{"formula": "monoclinic Si2CO6", "sg": "C2", "case": "+1.2% axial strain in the [010] direction", "xc": "DFT-LDA", "hole effective mass m_h* harmonically averaged over directions [mₑ]": 2.671, "energy relative to the unstrained structure [meV atom⁻¹]": 0.387, "uniaxial stress σ (positive in tension) [GPa]": 1.324}
{"formula": "tetragonal ordered W0.5Mo0.5O3", "sg": "P4212", "xc": "DFT-LDA", "remark": "doubtful", "hole effective mass m_h* harmonically averaged over directions [mₑ]": 1.712}
{"formula": "PbHgSe2", "case": "sheet, +0.75% biaxial strain in its plane", "xc": "GLLB-SC", "remark": "doubtful", "hole effective mass m_h* harmonically averaged over directions [mₑ]": 0.110}
{"formula": "tetragonal KMgAs", "sg": "P4/nmm", "xc": "PBEsol+D3(BJ)", "hole effective mass m_h* harmonically averaged over directions [mₑ]": 0.616}
{"formula": "rhombohedral lithium metaarsenate", "sg": "R-3c", "case": "biaxially strained by +1.5% in the (0001) plane, cell otherwise fixed", "xc": "DFT (PBEsol)", "remark": "doubtful", "hole effective mass m_h* harmonically averaged over directions [mₑ]": 1.484}
{"formula": "monoclinic La2YLuO6", "sg": "Pm", "xc": "MS2", "remark": "doubtful", "hole effective mass m_h* harmonically averaged over directions [mₑ]": 7.340}
{"formula": "tetragonal Cs2SrV4O12", "sg": "P4/mmm", "case": "uniaxial strain ∥ [001]: +3%, transverse dimensions constant", "xc": "GLLB-SC", "remark": "doubtful", "hole effective mass m_h* harmonically averaged over directions [mₑ]": 3.542}
{"formula": "orthorhombic lithium metagermanate", "sg": "Cmc21", "xc": "PBE+D3", "remark": "doubtful", "hole effective mass m_h* harmonically averaged over directions [mₑ]": 2.798}
{"formula": "alpha-LiSiNO", "case": "-2.4% axial strain in the [010] direction", "xc": "r²SCAN+D3(BJ)-ATM", "hole effective mass m_h* harmonically averaged over directions [mₑ]": 2.176, "energy relative to the unstrained structure [meV atom⁻¹]": 2.885, "uniaxial stress σ (positive in tension) [GPa]": -4.110}
{"formula": "rhombohedral Y2Sc2InN5", "sg": "R3m", "xc": "DFT (PBEsol)", "hole effective mass m_h* harmonically averaged over directions [mₑ]": 0.413}
{"formula": "LaSbSc2O6", "sg": "R32", "case": "at 16 GPa", "xc": "DFT (PBEsol)", "hole effective mass m_h* harmonically averaged over directions [mₑ]": 0.924}
{"formula": "rhombohedral AlBN2", "sg": "R3m", "case": "+1% axial strain in the [0001] direction", "xc": "DFT-LDA", "remark": "doubtful", "hole effective mass m_h* harmonically averaged over directions [mₑ]": 0.722}
{"formula": "Ga4Al4P7As", "sg": "P3m1", "xc": "PBE+D3", "hole effective mass m_h* harmonically averaged over directions [mₑ]": 0.286}
{"formula": "monoclinic ScCu4In3O8", "sg": "C2/m", "case": "biaxially strained by -1.6% in the (001) plane", "xc": "DFT (PBE)", "remark": "doubtful", "hole effective mass m_h* harmonically averaged over directions [mₑ]": 3.545}
{"formula": "rhombohedral SrBi2TiO6", "sg": "R32", "xc": "LAK", "hole effective mass m_h* harmonically averaged over directions [mₑ]": 0.603}
{"formula": "15R-zinc sulfide", "case": "shear strain of +2.25% between the [11-20] and [1-100] directions", "expt.": "unstrained ZnS (phase not stated): hole mass 0.58 m_e (300 K, zincblende and wurtzite not distinguished)", "xc": "mBJ", "hole effective mass m_h* harmonically averaged over directions [mₑ]": 0.689}
{"formula": "rhombohedral CaAl2SnO6", "sg": "R32", "case": "pressurized to 15 GPa", "xc": "r2SCAN meta-GGA", "remark": "doubtful", "hole effective mass m_h* harmonically averaged over directions [mₑ]": 1.859}
{"formula": "orthorhombic GeSnO3", "sg": "Amm2", "xc": "LAK", "hole effective mass m_h* harmonically averaged over directions [mₑ]": 1.473}
{"formula": "YGa4BN6", "sg": "P3m1", "xc": "rSCAN", "hole effective mass m_h* harmonically averaged over directions [mₑ]": 1.128}
{"formula": "orthorhombic zirconium disulfide", "sg": "Pca21", "case": "+1.5% axial strain in the [100] direction", "xc": "rev-vdW-DF2", "hole effective mass m_h* harmonically averaged over directions [mₑ]": 0.347}
{"formula": "orthorhombic tridymite (silica)", "sg": "C2221", "case": "+3% axial strain in the [010] direction", "xc": "revPBE", "remark": "doubtful", "hole effective mass m_h* harmonically averaged over directions [mₑ]": 3.005}
{"formula": "W3S5Se", "case": "sheet, +1.5% uniaxial strain along a shortest lattice vector", "xc": "DFT (PBE)", "hole effective mass m_h* harmonically averaged over directions [mₑ]": 2.207}
{"formula": "SnGe2SiO8", "sg": "C2/m", "xc": "r2SCAN meta-GGA", "hole effective mass m_h* harmonically averaged over directions [mₑ]": 1.387}
{"formula": "trigonal Al2BN3", "sg": "P3m1", "xc": "LAK", "hole effective mass m_h* harmonically averaged over directions [mₑ]": 0.785}